Computed values

ErTa2N4 [Cmcm, no. 63]
functional: r²SCAN
shear modulus: 168 GPa
Young's modulus of elasticity: 418 GPa